Calculated properties

GGA-PBEsol run on monoclinic Ba1 O8 Ti1 V2 (C2/m, monoclinic) finished: hole effective mass (harmonic mean over directions) = 2.194 m_0, Voigt–Reuss–Hill shear modulus = 28.82 GPa, E_Hill = 73.34 GPa, Voigt-Reuss-Hill Poisson ratio ν_VRH = 0.273, longitudinal sound speed in the polycrystalline material = 4.941 km/s
GGA-PBEsol run on BaAg2SnTeS2Se (P1) finished: hole effective mass (harmonic mean over directions) = 0.435 m_0
r²SCAN run on monoclinic As2 Ga6 P1 Sb3 (Cm, monoclinic) (remark: doubtful: the gap is so narrow that the bands may be inverted) finished: hole effective mass (harmonic mean over directions) = 0.077 m_0
GGA-PBEsol run on monoclinic ordered Ca2Al0.5Ga1.5O5 (C2, monoclinic) (remark: doubtful) finished: hole effective mass (harmonic mean over directions) = 1.313 m_0
GGA-PBEsol run on Cs2KI3 (P-3m1) finished: hole effective mass (harmonic mean over directions) = 1.254 m_0, Voigt–Reuss–Hill shear modulus = 4.86 GPa, E_Hill = 12.64 GPa, elastic constant C11 = 16.45 GPa, elastic constant C12 = 5.94 GPa
r2SCAN+D3(BJ) run on CdI2-type CaI2 (P-3m1), sheet, 1 layer finished: hole effective mass (harmonic mean over directions) = 0.593 m_0
r²SCAN run on CsTaSBr4 (C2) finished: hole effective mass (harmonic mean over directions) = 1.527 m_0
HSEsol run on monoclinic ordered Ga0.4Al0.6N (C2/m, monoclinic) (remark: doubtful) finished: hole effective mass (harmonic mean over directions) = 0.659 m_0
GGA-PBEsol run on monoclinic ordered Mg0.5Cd0.125Hg0.125Zn0.25Se (Pm, monoclinic) finished: hole effective mass (harmonic mean over directions) = 0.294 m_0, Mg2HgZnSe4–Mg2CdZnSe4 mixing energy (R3m endmembers as reference) = 0.081 meV atom⁻¹
mBEEF run on rhombohedral ordered Rb0.5K0.5ClF6 (R-3, rhombohedral) finished: hole effective mass (harmonic mean over directions) = 6.038 m_0
HSE run on monoclinic Bi2 Cs4 O5 (Cm, monoclinic) (remark: doubtful) finished: hole effective mass (harmonic mean over directions) = 3.267 m_0
r²SCAN run on rhombohedral ordered Sr0.25Ca1.75NH (R3m, rhombohedral) (remark: doubtful) finished: hole effective mass (harmonic mean over directions) = 3.144 m_0
r²SCAN run on tetragonal F4 Fr2 Mg1 (I4/mmm, tetragonal) finished: hole effective mass (harmonic mean over directions) = 1.876 m_0
rev-vdW-DF2 run on monoclinic ordered WSe0.5Te1.5 (P2/m, monoclinic), freestanding sheet, 2 layers thick finished: hole effective mass (harmonic mean over directions) = 1.942 m_0
GGA-PBEsol run on RbLiCdS2 (C2/m) finished: hole effective mass (harmonic mean over directions) = 0.795 m_0
HSE run on orthorhombic O8 Sn1 Ti3 (Immm, orthorhombic) finished: hole effective mass (harmonic mean over directions) = 1.901 m_0, SnO2–TiO2 mixing energy (P42/mnm endmembers as reference) = 26.86 meV atom⁻¹
r2SCAN+D3(BJ)+SOC run on monoclinic Mo2 S6 W1 (Cm, monoclinic) finished: hole effective mass (harmonic mean over directions) = 0.788 m_0
GGA-PBEsol run on monoclinic Ba1 Ca1 N1 Sb1 Zn1 (P21/m, monoclinic) (remark: doubtful: the gap is so narrow that the bands may be inverted) finished: hole effective mass (harmonic mean over directions) = 0.204 m_0
DFT-LDA run on hexagonal Mo1 N2 Zn1 (P63/mmc, hexagonal) (remark: doubtful: the gap is so narrow that the bands may be inverted) finished: hole effective mass (harmonic mean over directions) = 0.810 m_0
HLE17 run on tetragonal Ag2 Br4 Zn1 (P-42m, tetragonal) finished: hole effective mass (harmonic mean over directions) = 1.148 m_0
rVV10 run on monoclinic Cl1 Cu1 Se2 (P21/c, monoclinic), freestanding sheet, thickness 1 layer finished: hole effective mass (harmonic mean over directions) = 0.899 m_0
GGA-PBEsol run on monoclinic ordered Cd0.25Hg0.25Zn0.5Se (Pm, monoclinic) (remark: doubtful: the gap is so narrow that the bands may be inverted) finished: hole effective mass (harmonic mean over directions) = 0.078 m_0
HSE run on monoclinic ordered AlAs0.375P0.125Sb0.5 (C2, monoclinic) finished: hole effective mass (harmonic mean over directions) = 0.286 m_0, Al2AsSb–Al2PSb mixing energy (I-42d endmembers as reference) = 1.377 meV atom⁻¹
r²SCAN run on monoclinic Ag1 In1 Mg2 Se4 (Cm, monoclinic) (remark: doubtful) finished: hole effective mass (harmonic mean over directions) = 0.731 m_0
r²SCAN run on triclinic Cs2 H2 S1 Se1 (P-1, triclinic) (remark: doubtful) finished: hole effective mass (harmonic mean over directions) = 1.194 m_0
GGA-PBEsol run on rhombohedral Bi1 Li12 O16 Ta3 (R3m, rhombohedral) (remark: doubtful) finished: hole effective mass (harmonic mean over directions) = 2.504 m_0
SOGGA run on orthorhombic As1 Cu1 Li1 Na1 (Ama2, orthorhombic) (remark: doubtful: the gap is so narrow that the bands may be inverted) finished: hole effective mass (harmonic mean over directions) = 0.372 m_0
N12 run on rhombohedral S2 Zr1 (R-3m, rhombohedral), freestanding sheet, 2 layers thick finished: hole effective mass (harmonic mean over directions) = 0.287 m_0
GGA-PBEsol run on monoclinic Cl3 F1 H1 Na5 (Cm, monoclinic) (remark: doubtful) finished: hole effective mass (harmonic mean over directions) = 3.647 m_0
TASK run on monoclinic Bi3 Cs3 S3 Se1 Te2 (Cm, monoclinic) (remark: doubtful) finished: hole effective mass (harmonic mean over directions) = 1.671 m_0
r²SCAN run on trigonal O2 Sn1 (P-3m1, trigonal), freestanding sheet, 2 layers thick (remark: doubtful) finished: hole effective mass (harmonic mean over directions) = 4.145 m_0
rev-vdW-DF2 run on monoclinic ordered In0.5Al0.5Se0.875S0.125 (Pm, monoclinic) finished: hole effective mass (harmonic mean over directions) = 1.127 m_0, InAlS2–InAlSe2 mixing energy (Pnma endmembers as reference) = -1.718 meV atom⁻¹